DFT results

Q: What does mBEEF give for AlPdBaSi₂ (space group No. 107)?
A: The volume per atom is 20.5 Å3/atom.

Task: estimate the r2SCAN result for Pt₅Mn (space group No. 65).
Answer: lowest optical phonon frequency at Γ (imaginary shown as negative) 93.27 cm-1

Q: What does vdW-DF3-opt1 give for Hf₂SSeTe₂ (space group No. 44)?
A: The volume per atom is 27.6 Å3/atom.

Task: estimate the r²SCAN+D3(BJ) result for Ga₂TeS₄ (space group No. 12).
Answer: volume per atom 23.5 Å3/atom